| Compound | Space group | System | Theory | Remark | Result |
|---|---|---|---|---|---|
| monoclinic IrCoNi2Si4 | Pm | under biaxial strain of +3% in the (001) plane | GFN1-xTB (tight binding) | doubtful: it relaxed to a cell whose proportions differ from the given one's by over 8% | elastic strain energy 14.24 meV atom⁻¹; average in-plane stress (tensile positive) 5.192 GPa |
| 51R-SiC | R3m | +0.8% biaxial strain in the (0001) plane | DFT-PBE | - | elastic strain energy 2.337 meV atom⁻¹; average in-plane stress (tensile positive) 4.480 GPa |
| rhombohedral ordered Mg0.5Zn0.5O | R-3m | -2% uniaxial deformation along [0001] | rigid-ion Morse (force field) | - | elastic strain energy 3.262 meV atom⁻¹; uniaxial stress σ (positive in tension) -5.558 GPa |
| cubic K2SiF6 | - | under biaxial strain of +1% in the (001) plane | PET-OMat-S (machine-learned potential) | - | elastic strain energy 0.321 meV atom⁻¹; average in-plane stress (tensile positive) 0.317 GPa |
| monoclinic WMoGeSi3 | Cm | under biaxial strain of +1% in the (001) plane | PET-MAD-S 1.6 (machine-learned potential) | - | elastic strain energy 3.686 meV atom⁻¹; average in-plane stress (tensile positive) 4.207 GPa |
| tetragonal Pb2MgMoO6 | I4/m | under biaxial strain of -1% in the (001) plane | PET-OMat-S (machine-learned potential) | - | elastic strain energy 1.412 meV atom⁻¹; average in-plane stress (tensile positive) -1.764 GPa |
| NbWMo2S8 | P3m1 | +1.5% uniaxial strain along [1-100] | PBE+D3(BJ) | - | elastic strain energy 2.324 meV atom⁻¹; uniaxial stress σ (positive in tension) 2.976 GPa |
| Zr3N2O3 | Cmcm | +1.2% biaxial strain in the (001) plane | SevenNet-0 (machine-learned potential) | - | elastic strain energy 3.812 meV atom⁻¹; average in-plane stress (tensile positive) 3.405 GPa |
| rhombohedral FeAg | R-3m | under biaxial strain of -0.8% in the (10-10) plane | EAM (force field) | - | elastic strain energy 1.155 meV atom⁻¹; average in-plane stress (tensile positive) -1.554 GPa |
| β-Sn3N4 | P63/m | +1.5% uniaxial deformation along [11-20] | DFT-PBE | - | elastic strain energy 0.923 meV atom⁻¹; uniaxial stress σ (positive in tension) 1.233 GPa |
| MnGeS2 | C2/m | -1.5% biaxial strain in the (001) plane, other dimensions held | MACE-MPA-0 (machine-learned potential) | - | elastic strain energy 3.479 meV atom⁻¹; average in-plane stress (tensile positive) -2.007 GPa |
| hexagonal MoSeTe | P-6m2 | under biaxial strain of -1% in the (0001) plane | PBE+D3(BJ) | - | elastic strain energy 2.792 meV atom⁻¹; average in-plane stress (tensile positive) -1.971 GPa |
| Ta4SnSe10 | R3m | +2.4% biaxial strain in the (0001) plane | PBE+D3(BJ) | - | elastic strain energy 13.10 meV atom⁻¹; average in-plane stress (tensile positive) 4.039 GPa |
| trigonal Ta2NbTiN4 | P3m1 | under biaxial strain of -0.5% in the (0001) plane | PET-OMat-S (machine-learned potential) | - | elastic strain energy 1.052 meV atom⁻¹; average in-plane stress (tensile positive) -3.266 GPa |
| 1T-HfSe2 | P-3m1 | -1% uniaxial strain along [11-20] | r2SCAN+rVV10 | - | elastic strain energy 1.003 meV atom⁻¹; uniaxial stress σ (positive in tension) -1.236 GPa |
| Nb2O5 | Pmm2 | +0.5% biaxial strain in the (010) plane | SevenNet-0 (machine-learned potential) | - | elastic strain energy 0.907 meV atom⁻¹; average in-plane stress (tensile positive) 2.228 GPa |